Computed values

When an isolated 0.61 nm thick (112) slab of tetragonal Pt₂Si (No. 139) (conduction along [111̄] at 300 K, 3 atomic planes thick) is calculated with PBEsol on rescaled r2SCAN geometries (remark: not checked against measurements), the width-normalised Sharvin conductance GSh/W is 5.59 G₀/nm, the specific ballistic conductance Gb/A is 0.712 ×10¹⁵ S/m², the specific ballistic conductance (G/A) divided by its bulk value is 0.876 and the ratio of electrical conductivity to that of the bulk for a common constant relaxation time is 0.826.
We ran RPBE on rescaled r2SCAN geometries on an isolated 1.93 nm thick (111) slab of cubic CTa (No. 225) (conduction along [12̄1] at 300 K, 15 layers of atoms, each face ending in tantalum) (remark: not checked against measurements) and found that its width-normalised ballistic conductance for a chemical potential shift of -0.2 eV is 13.6 G₀/nm, its width-normalised ballistic conductance for a chemical potential shift of -0.1 eV is 14.4 G₀/nm, its width-normalised ballistic conductance for a chemical potential shift of +0.1 eV is 11.8 G₀/nm and its width-normalised ballistic conductance for a chemical potential shift of +0.2 eV is 12.5 G₀/nm.
When a free-standing 0.66 nm thick (110) film of Os2Al3 (I4/mmm) (3 atomic layers, 300 K, current along [1-10]) is calculated with PBEsol + non-self-consistent spin-orbit coupling on rescaled r2SCAN geometries (remark: not checked against measurements), the width-normalised Sharvin conductance GSh/W is 5.03 G₀/nm, the specific ballistic conductance Gb/A is 0.591 ×10¹⁵ S/m², the specific ballistic conductance (G/A) divided by its bulk value is 1.07 and the ratio of electrical conductivity to that of the bulk for a common constant relaxation time is 0.572.
When a free-standing 1.83 nm thick (112) film of Al3Ti (I4/mmm) (D022 structure, 8 atomic layers, 300 K, current along [1-10]) is calculated with PBEsol on rescaled r2SCAN geometries (remark: not checked against measurements; functionals differ widely on its moments), the width-normalised ballistic conductance for a chemical potential shift of -0.2 eV is 8.93 G₀/nm, the width-normalised ballistic conductance for a chemical potential shift of -0.1 eV is 7.64 G₀/nm, the width-normalised ballistic conductance for a chemical potential shift of +0.1 eV is 7.09 G₀/nm and the width-normalised ballistic conductance for a chemical potential shift of +0.2 eV is 6.57 G₀/nm.
We ran DFT (r2SCAN) on an isolated 1.83 nm thick (110) slab of tetragonal AlTi (No. 123) (Miller indices of the four-atom cell, 13-layer slab, Al-terminated on both sides, 300 K, transport along [11̄0]) (remark: not checked against measurements; magnetic here, unlike the bulk, perhaps spuriously; functionals differ widely on its moments) and found that its width-normalised Sharvin conductance GSh/W is 13.6 G₀/nm, its specific ballistic conductance Gb/A is 0.575 ×10¹⁵ S/m², its specific ballistic conductance (G/A) divided by its bulk value is 0.684, its ratio of electrical conductivity to that of the bulk for a common constant relaxation time is 0.645 and its G↑/(G↑ + G↓) in the ballistic limit (↑ = majority spin) is 52 %.
We ran RPBE on rescaled r2SCAN geometries on an isolated 2.93 nm thick (010) slab of orthorhombic Si₂Ti (No. 63) (atomic layers: 21, termination: Si on Ti (both faces), unrelaxed first interlayer spacing: 1.99 Å, temperature: 300 K, current direction: [100]) (remark: not checked against measurements) and found that its width-normalised Sharvin conductance GSh/W is 15.8 G₀/nm, its specific ballistic conductance Gb/A is 0.413 ×10¹⁵ S/m², its specific ballistic conductance (G/A) divided by its bulk value is 1.16 and its ratio of electrical conductivity to that of the bulk for a common constant relaxation time is 1.11.
We ran RPBE on rescaled r2SCAN geometries on a free-standing 1.05 nm thick (10-11) film of Re (P63/mmc) (10 atomic layers, both faces Re-terminated and cut 0.35 Å above the next layer, 300 K, current along [1-210]) (remark: not checked against measurements) and found that its width-normalised Sharvin conductance GSh/W is 14.9 G₀/nm, its specific ballistic conductance Gb/A is 1.09 ×10¹⁵ S/m², its specific ballistic conductance (G/A) divided by its bulk value is 0.990 and its ratio of electrical conductivity to that of the bulk for a common constant relaxation time is 0.775.
When an isolated 0.69 nm thick (100) slab of tetragonal AsNb (No. 109) (slab of 4 atomic layers, ordered F adlayer (2.4 atoms/nm²) on the top surface, 300 K, transport along [010]) is calculated with RPBE on rescaled r2SCAN geometries (remark: not checked against measurements; a slightly lower magnetic state may exist), the width-normalised ballistic conductance for a chemical potential shift of -0.2 eV is 3.73 G₀/nm, the width-normalised ballistic conductance for a chemical potential shift of -0.1 eV is 2.89 G₀/nm, the width-normalised ballistic conductance for a chemical potential shift of +0.1 eV is 3.36 G₀/nm and the width-normalised ballistic conductance for a chemical potential shift of +0.2 eV is 2.94 G₀/nm.
We ran PBEsol + non-self-consistent spin-orbit coupling on rescaled r2SCAN geometries on an isolated 1.83 nm thick (001) slab of orthorhombic Si₂Zr (No. 63) (conduction along [100] at 300 K, 10 atomic planes thick) (remark: not checked against measurements) and found that its width-normalised ballistic conductance for a chemical potential shift of -0.2 eV is 8.18 G₀/nm, its width-normalised ballistic conductance for a chemical potential shift of -0.1 eV is 7.41 G₀/nm, its width-normalised ballistic conductance for a chemical potential shift of +0.1 eV is 4.81 G₀/nm and its width-normalised ballistic conductance for a chemical potential shift of +0.2 eV is 3.65 G₀/nm.
We ran RPBE on rescaled r2SCAN geometries on an isolated 1.19 nm thick (111) slab of cubic Ag (No. 225) (slab of 5 atomic layers, ordered O adlayer (6.9 atoms/nm²) on the top surface, 300 K, transport along [12̄1]) (remark: not checked against measurements) and found that its width-normalised Sharvin conductance GSh/W is 9.97 G₀/nm, its specific ballistic conductance Gb/A is 0.636 ×10¹⁵ S/m², its specific ballistic conductance (G/A) divided by its bulk value is 0.766, its ratio of electrical conductivity to that of the bulk for a common constant relaxation time is 0.547, its G↑/(G↑ + G↓) in the ballistic limit (↑ = majority spin) is 54 % and its fraction of the adsorbate-free film's ballistic conductance along the same lattice direction is 0.761.
When an isolated 0.76 nm thick (111) slab of cubic CoSi (No. 198) (12 atomic layers, inequivalent faces, top face Co-terminated and cut 0.71 Å above the next Si layer, ordered N overlayer of 3 atoms/nm² on the top face, T = 300 K, transport along [12̄1]) is calculated with RPBE on rescaled r2SCAN geometries (remark: not checked against measurements; functionals differ widely on its moments), the width-normalised ballistic conductance for a chemical potential shift of -0.2 eV is 1.57 G₀/nm, the width-normalised ballistic conductance for a chemical potential shift of -0.1 eV is 2.06 G₀/nm, the width-normalised ballistic conductance for a chemical potential shift of +0.1 eV is 2.68 G₀/nm and the width-normalised ballistic conductance for a chemical potential shift of +0.2 eV is 2.14 G₀/nm.
We ran PBEsol on rescaled r2SCAN geometries on an isolated 1.87 nm thick (110) slab of cubic OsSi (No. 221) (conduction along [001] at 300 K, 9 atomic planes thick) (remark: not checked against measurements) and found that its width-normalised ballistic conductance for a chemical potential shift of -0.2 eV is 17.5 G₀/nm, its width-normalised ballistic conductance for a chemical potential shift of -0.1 eV is 16.1 G₀/nm, its width-normalised ballistic conductance for a chemical potential shift of +0.1 eV is 15.0 G₀/nm and its width-normalised ballistic conductance for a chemical potential shift of +0.2 eV is 14.5 G₀/nm.
We ran RPBE on rescaled r2SCAN geometries on a free-standing 0.79 nm thick (001) film of W2N (I41/amd) (12 atomic layers, both faces W-terminated and cut 0.14 Å above the next N layer, 300 K, current along the less conductive in-plane <100> axis) (remark: not checked against measurements) and found that its width-normalised Sharvin conductance GSh/W is 4.82 G₀/nm, its specific ballistic conductance Gb/A is 0.471 ×10¹⁵ S/m², its specific ballistic conductance (G/A) divided by its bulk value is 0.533 and its ratio of electrical conductivity to that of the bulk for a common constant relaxation time is 0.408.
When a free-standing 0.78 nm thick (101) film of Ta2Si (I4/mcm) (12 atomic layers, both faces Ta-terminated and cut 0.34 Å above the next Si layer, 300 K, current along [1-1-1]) is calculated with RPBE on rescaled r2SCAN geometries (remark: not checked against measurements), the width-normalised Sharvin conductance GSh/W is 4.25 G₀/nm, the specific ballistic conductance Gb/A is 0.417 ×10¹⁵ S/m², the specific ballistic conductance (G/A) divided by its bulk value is 0.941 and the ratio of electrical conductivity to that of the bulk for a common constant relaxation time is 0.489.
We ran DFT (r2SCAN) on a free-standing 1.09 nm thick (112) film of NbP (I41md) (10 atomic layers, unlike faces with the top one Nb-terminated, with 3.4 Cl atoms/nm² adsorbed in an ordered layer on the top face, 300 K, current along [11-1]) (remark: not checked against measurements; magnetic here, unlike the bulk, perhaps spuriously; functionals differ widely on its moments) and found that its width-normalised ballistic conductance for a chemical potential shift of -0.2 eV is 2.01 G₀/nm, its width-normalised ballistic conductance for a chemical potential shift of -0.1 eV is 2.36 G₀/nm, its width-normalised ballistic conductance for a chemical potential shift of +0.1 eV is 2.02 G₀/nm and its width-normalised ballistic conductance for a chemical potential shift of +0.2 eV is 2.64 G₀/nm.
We ran RPBE on rescaled r2SCAN geometries on an isolated 0.48 nm thick (110) slab of cubic AlSc (No. 221) (conduction along [11̄0] at 300 K, 2 atomic planes thick) (remark: not checked against measurements) and found that its width-normalised Sharvin conductance GSh/W is 4.66 G₀/nm, its specific ballistic conductance Gb/A is 0.749 ×10¹⁵ S/m², its specific ballistic conductance (G/A) divided by its bulk value is 1.93 and its ratio of electrical conductivity to that of the bulk for a common constant relaxation time is 1.68.